Simulation summary

## LuPdIn (space group P-62m), (11-20) top surface, current along [0001], single crystal with fully diffuse surfaces
r²SCAN + a Boltzmann size-effect model results
remark: not checked against measurements; its bulk resistivity comes from a calculation that missed its lab check; the phonons aren't converged
thin-film resistivity at 295 K (5 nm thick): 29.1 μΩ cm
thin-film resistivity at 295 K (10 nm thick): 27.1 μΩ cm
thin-film resistivity at 295 K (20 nm thick): 26.2 μΩ cm

## SiH$_{2}$Cl$_{2}$ on unpassivated RuAl(110), coverage 1.00 per nm², reacted: split into SiCl (on Ru), 2 × H (on Ru) and Cl (on Al and Ru), 2 Si-H and 1 Si-Cl bonds opened
rev-vdW-DF2 results
remark: the same calculation in r2SCAN+rVV10 missed its lab check; other products may be lower
reactive adsorption energy from the gas (negative if exothermic): -4.01 eV

## Si(100)-(2×1), with one H on each dimer atom, reaction Si-H* + Hf(MeCp)2Me(OMe) → Si-Hf(MeCp)2(OMe)* + CH4 (ligand exchange on a hydrogen-ended surface), 1.18 nm² cell
transition-state theory on HSE06-D3(BJ)//r²SCAN+rVV10 results
remark: not checked against measurements
log10 of the rate constant of crossing the barrier in s⁻¹ (from the adsorbed state, 100 °C): -3.4
log10 of the rate constant of crossing the barrier in s⁻¹ (from the adsorbed state, 200 °C): 0.2
log10 of the rate constant of crossing the barrier in s⁻¹ (from the adsorbed state, 300 °C): 2.5
log10 of the rate constant of crossing the barrier in s⁻¹ (from the adsorbed state, 400 °C): 4.1

## gaseous COBr2⁺, doublet, in loosely held pieces, cation of: carbonyl bromide
ωB97X-D3(BJ) results
lowest Hirshfeld spin population on one Br atom: 0.00
highest Hirshfeld spin population on one Br atom: 1

## aqueous [CrF(H2O)5]⁺, octahedral, quintet
B3LYP-D4/C-PCM with 12 explicit outer waters results
mean bond length from Cr to F: 1.978 Å
mean bond length from Cr to water: 2.283 Å
number of hydrogen bonds donated to the outer waters: 10
number of hydrogen bonds accepted from the outer waters: 6

## interstitial H2O (molecular or as 2 OH) in a-In-Ga-Zn-O with In:Ga:Zn = 2:1:2, at a site beside a void where it rests at charge 0 as two hydroxyls, with O bonded to In at 2.11 Å, In at 2.22 Å, and O bonded to Ga at 1.85 Å, In at 2.16 Å, Fermi level at the conduction band minimum, against water vapour
HSE06 (relaxed in HSE06) results
remark: a learned potential made the glass; not checked against measurements, and a related check on crystals missed; without dispersion; one site in one model
formation energy (charge 0): -0.79 eV

## monoclinic HfO$_{2}$ (space group P2$_{1}$/c, monoclinic), Mo interstitial defect, charge +1, spin 1/2, about C1 symmetry, nucleus: Hf with 7 O at 2.04 to 2.26 Å, 4.93 Å from the atom with the most spin
HSE06 hybrid DFT results
net spin on the atom (in its Voronoi cell): 0.005 electrons
net d spin on the atom (in its PAW sphere): 0.005 electrons

## first saddle point along the Si–O bond-breaking path for Si(OSiH$_{3}$)F$_{2}$-OSiH$_{3}$ (SiO$_{2}$ cluster model) + H2O in the aqueous phase, 3 further explicit waters, in pure water, associative path; at this point: Si-O forms
ωB97M-V/SMD//B3LYP-D4 results
Si-O Wiberg bond order (bond to the leaving group): 0.73
intrinsic atomic orbital charge on the central Si: 2.01 e
intrinsic atomic orbital charge on the leaving O: -1.01 e
Si-O Wiberg bond order (forming bond): 0.20

## polar Pca2₁ ZrO$_{2}$ with cation-site fractions of 3.12% In and 3.12% Ta, cell and ions relaxed to zero stress, single Zr$_{30}$InTaO$_{64}$ SQS cell
r²SCAN+rVV10 results
effective coordination number of O: 3.4
mean bond length of O: 2.142 Å

## gaseous BMeCl2, name: dichloro(methyl)borane
ωB97M-V without VV10//ωB97X-D3(BJ) results
dipole moment: 1.40 D

## monoclinic Ga1 In1 O4 Zn1 (space group P2/m, monoclinic), H–Zn defect pair (H$_\text{i}$–Zn$_\text{Ga}$), Ga and Zn ordered in rows, charge +1, spin 1/2, about C1 symmetry, nucleus: O with 1 Zn at 1.97 Å and 3 In at 2.17 to 2.19 Å, 2.88 Å from the atom with the most spin
PBEsol on HSE06 geometries results
isotropic ¹⁷O hyperfine coupling a: -4.55 MHz
axial ¹⁷O hyperfine coupling b (A∥ = a + 2b): -11.1 MHz
quadrupole coupling eQVzz/h of ¹⁷O: -1.24 MHz
net spin on the atom (in its Voronoi cell): 0.068 electrons

## Ga$_{2}$O$_{3}$ in the amorphous state, Ga atom (bonded to 5 O; to 4 O without the defect; 3.18 Å from the defect) at interstitial H (charge +1; as a hydroxyl; nearest metals Ga at 2.3 Å, Ga at 2.6 Å, Ga at 2.7 Å, Ga at 2.8 Å and Ga at 2.9 Å)
r2SCAN meta-GGA results
remark: not checked against measurements; a learned potential made the glass; includes a lasting rearrangement of the glass; without the cell's charged background, about 0.2 eV higher per unit of positive charge; with the core hole its sign may differ
initial-state Ga 1s binding-energy shift (relative to its element's mean in the defect-free film): 0.16 eV
initial-state Ga 1s binding-energy shift (relative to the same atom without the defect): 0.14 eV

## TiO$_{2}$ bulk phase (space group P42/mnm), etch reaction TiO2(s) + 4 CH3OH(g) → Ti(OCH3)4(g) + 2 H2O(g)
HSE06-D3(BJ)//r²SCAN+rVV10 results
remark: only r2SCAN+rVV10 has a lab check's verdict
overall reaction energy per atom removed: 1.09 eV

## SiH$_{3}$ on θ = 0.25 ML O (fcc hollows, 2×2) on Ir(111), coverage 0.98 per nm², reacted: split into Si (on Ir and O), OH (with O from the surface, unbound) and 2 × H (on Ir), 3 Si-H bonds opened
r²SCAN+rVV10 results
remark: not checked against measurements; other products may be lower
reactive adsorption energy from the gas (negative if exothermic): -6.19 eV

## Si3Ge (P-4m2) with C on 12.5% of the Ge sites (1.5×10²¹ cm⁻³), ordered alloy, periodic array of neutral dopants, at the undoped r2SCAN lattice, no spin-orbit coupling
LAK on r²SCAN geometries results
remark: not checked against measurements
band velocity relative to the undoped band's (corrected for the array's band folding, conduction band, at the level that one electron per dopant would reach): 0.95
spectral weight kept by the unfolded band (conduction band, at the level that one electron per dopant would reach): 87 %
share of the band on C (conduction band, at the level that one electron per dopant would reach): 4.4 %
share of the band on the replaced atom before doping (conduction band, at the level that one electron per dopant would reach): 4.4 %

## Al/F co-substituted polar orthorhombic Hf$_{0.5}$Zr$_{0.5}$O$_{2}$, Al at 12.5% of the cation sublattice and F at 6.25% of the anion sublattice, cell and ions relaxed to zero stress, single Hf$_{14}$Zr$_{14}$Al$_{4}$O$_{60}$F$_{4}$ SQS cell, single-domain state, 1 along the long axis, 3 along P measured from the fluorite phase
r²SCAN+rVV10 results
remark: a more distorted form of the stress-free polar phase is lower
clamped-ion piezoelectric constant e33: 0.47 C/m²
internal-strain part of the piezoelectric constant e33: -2.19 C/m²
clamped-ion elastic constant C33: 440 GPa